Calculated properties

With HSE06, we obtain for Rh_Mo (site 1 of 2) in molybdenum mononitride (#194) (1 in 16) a near-Fermi-level density of states (DOS, window half-width ≈ 0.4 eV) of 0.302 states/eV per atom.
Calculations on PtSSe (#6) with r²SCAN+SOC (remark: doubtful: it includes the strain energy of another functional's geometry) yield a formation energy of -0.44 eV per atom.